We ran r²SCAN ΔSCF on r²SCAN+rVV10 geometries on a surface Hf atom (bonded to 6 O, and to C of the adsorbate; 3.1 Å below the adsorbate-free surface's top heavy atom; one of 2 alike) beside intact adsorbed CH2 on am-HfO2 with a surface OH concentration of 6.7 per nm² (coverage 0.84 per nm²) (remark: its lab check passed, but had no case like this; one small patch, and a learned potential made the glass; at best metastable, as a reacted form is lower; a bond of the surface opens; less sure for a transition metal in a compound) and found that its XPS chemical shift of Hf 4f7/2 from the substrate component is 0.18 eV, its Hf 4f7/2 BE shift from the substrate line (initial-state part only) is 0.15 eV and its final-state contribution to the Hf 4f7/2 core-level shift relative to the substrate peak is 0.03 eV.
When a Hf atom (in C8H20HfN2; bonded to 2 N, and to 2 O of the surface) of the adsorbed product of the step O-Hf(NEt2)3* + H → O-Hf(NEt2)2* + HNEt2 (earlier: Hf(NEt2)4 binds at O-H and loses NEt2 as HNEt2) on α-cristobalite SiO2(101) with 4.9 Q³ silanols/nm² (coverage 0.61 per nm²) is calculated with r²SCAN ΔSCF on r²SCAN+rVV10 geometries (remark: not checked against measurements; the product may have lower forms; about the mean of a spin-split line; less sure for a transition metal in a compound), the core-level Hf 4f7/2 binding-energy shift (relative to Hf bonded to 4 N in gaseous Hf(NEt2)4) is 0.41 eV, the initial-state part of the Hf 4f7/2 shift (relative to Hf bonded to 4 N in gaseous Hf(NEt2)4) is 1.02 eV and the final-state (screening) part of the Hf 4f7/2 shift (relative to Hf bonded to 4 N in gaseous Hf(NEt2)4) is -0.61 eV.
When a Hf atom (in C11H22HfN3; bonded to 3 N and 5 C, and to N of the surface) of reacted HfCp(NMe2)3 (split into C11H22HfN3 (on N and Si) and H (on N)) on bare β-Si3N4 (0001) surface (coverage 0.67 per nm²) is calculated with HSE06 ΔSCF on r²SCAN+rVV10 geometries (remark: not checked against measurements; the surface is metastable, as it has a lower form; other products may be lower; less sure for a transition metal in a compound), the Hf 4f7/2 CLS (reference: Hf coordinated to 3 N and 5 C in a free CpHf(NMe2)3 molecule) is 1.70 eV.
When a Hf atom (bonded to 4 O, and to Ru of the surface) of intact adsorbed Hf(OEt)4 on bare Ru(0001) (coverage 0.63 per nm²) is calculated with r²SCAN ΔSCF on r²SCAN+rVV10 geometries (remark: not checked against measurements; less sure for a transition metal in a compound), the core-level Hf 4f7/2 binding-energy shift (relative to Hf bonded to 4 O in gaseous Hf(OEt)4, after adding the adsorbate-free surface's work function) is -1.07 eV, the initial-state part of the Hf 4f7/2 shift (relative to Hf bonded to 4 O in gaseous Hf(OEt)4, after adding the adsorbate-free surface's work function) is 1.59 eV and the final-state (screening) part of the Hf 4f7/2 shift (relative to Hf bonded to 4 O in gaseous Hf(OEt)4, after adding the adsorbate-free surface's work function) is -2.66 eV.